Computed values

Rh(111) with adsorbed CH₃NH | rev-vdW-DF2 | shortest bond from adsorbate N to surface Rh 2.07 Å | C-H bond length within the adsorbate 1.10 Å | C-N bond length within the adsorbate 1.47 Å | N-H bond length within the adsorbate 1.03 Å